Simulation summary

tetragonal NiPd2Co (P4/mmm), +3% biaxial strain in the (110) plane
functional: DFT-PBE
a: 3.841 Å
c-axis length: 3.744 Å
density: 9.946 g/cm3
mean nearest-neighbor separation: 2.647 Å
minimum distance from Co to its nearest neighbors: 2.647 Å
maximum distance from Co to its first-shell neighbors: 2.784 Å

hexagonal TiSiO4 (P63mc), +1% biaxial strain in the (0001) plane
functional: DFT-PBEsol
a: 5.666 Å
c-axis length: 9.039 Å
density: 1.850 g/cm3
mean nearest-neighbor separation: 1.664 Å
minimum distance from O to its nearest neighbors: 1.637 Å
maximum distance from O to its first-shell neighbors: 1.809 Å